First-principles data

With RPBE, we obtain for a Si dangling bond (backed by three O) near the interface of SiO2 on the polar faces of 4H-SiC (4.6 Å into the amorphous SiO2 from interface 1, the Si face, (0001), of 4H-SiC against SiO2, total charge 0, reaction: Si-H + HCl → Si-Cl + H2) (remark: one path at one site in one model; not checked against measurements) an energy of the reaction's starting structure, taking the isolated uncharged passivated site plus HCl in vacuum as zero of 0.96 eV, an E(TS) w.r.t. isolated passivated site (q = 0) + gas-phase HCl of 2.31 eV and a ΔE_rxn (separated reactants → separated products) of -0.15 eV.
Calculations on a Si dangling bond (backed by three O) near the interface of SiO2 on Si0.75Ge0.25(001) strained to Si (3.6 Å into the amorphous SiO2 from interface 2, total charge 0, reaction: Si-H + HCl → Si-Cl + H2) with HISS (remark: one path at one site in one model; not checked against measurements) yield an energy of the reaction's starting structure, taking the isolated uncharged passivated site plus HCl in vacuum as zero of 0.06 eV, an E(TS) w.r.t. isolated passivated site (q = 0) + gas-phase HCl of 1.91 eV, a final-state energy relative to the isolated neutral passivated site and gas-phase HCl of -0.34 eV and a ΔE_rxn (separated reactants → separated products) of -0.68 eV.